Computed values

| formula | space group | system | theory | result | expt. |
|---|---|---|---|---|---|
| C1 N2 Nb6 | - | (10-10) surface slab, about 9 Å thick (on the ordered crystal's own axes) | PBEsol | unit-cell edge length a 4.944 Å; lattice constant b 5.303 Å; average nearest-neighbour interatomic distance 2.095 Å; z_max − z_min of the atomic positions 7.629 Å | - |
| Cu2GeTe3 | Imm2 | Cd substituting for Cu, 10% Cd | r2SCAN | unit-cell edge length a 4.391 Å; lattice constant b 12.70 Å; c lattice constant 5.923 Å; average nearest-neighbor distance at the 4-coordinate dopant site 2.814 Å; change in average atomic volume 2.650 % | - |
| FeCoGaSi (iron cobalt gallium silicide) | #216 | - | PBEsol | unit-cell edge length a 5.575 Å; calculated density 8.149 g cm⁻³; average nearest-neighbour interatomic distance 2.414 Å; minimum atomic pair distance r_min 2.414 Å | - |
| Al1 C1 N1 Si1 | #156 | Bi replacing Si, 1 in 18 | r2SCAN | unit-cell edge length a 3.111 Å; c lattice constant 5.068 Å; average nearest-neighbor distance at the 4-coordinate dopant site 2.210 Å; change in average atomic volume 2.228 % | - |
| TaNb2WC3 (tantalum niobium tungsten carbide) | #160 | - | r2SCAN | unit-cell edge length a 3.097 Å; c lattice constant 30.61 Å | - |
| Cu8Al15NiO32 | R-3m | - | r2SCAN | unit-cell edge length a 11.40 Å; c lattice constant 14.05 Å | - |
| intermetallic La2Pt4Al3Sn | #115 | - | r2SCAN | unit-cell edge length a 4.401 Å; c lattice constant 10.45 Å | - |
| gamma-TiCu | P4/nmm | - | PBEsol | unit-cell edge length a 3.078 Å; c lattice constant 5.836 Å | a = 3.108 Å (B11) |
| Cd6HgTe7 | P1 | Sb substituting for Te (site 1 of 7), 1 in 14 | r2SCAN | unit-cell edge length a 4.588 Å; lattice constant b 8.038 Å; c lattice constant 14.02 Å; average nearest-neighbor distance at the 4-coordinate dopant site 2.776 Å; change in average atomic volume -0.299 % | - |
| K2CuBr3 (potassium copper bromide) | #62 | - | r2SCAN | unit-cell edge length a 12.63 Å; lattice constant b 4.307 Å; c lattice constant 13.22 Å | - |
| Al2 In5 N1 P6 | #8 | Cd replacing In (site 1 of 5), 6.67% Cd | r2SCAN | unit-cell edge length a 17.36 Å; lattice constant b 3.984 Å; c lattice constant 9.821 Å; average nearest-neighbor distance at the 4-coordinate dopant site 2.490 Å; change in average atomic volume 0.058 % | - |
| Mg2CrAl3S8 (magnesium chromium aluminum sulfide) | #166 | - | r2SCAN | unit-cell edge length a 7.175 Å; c lattice constant 17.68 Å | - |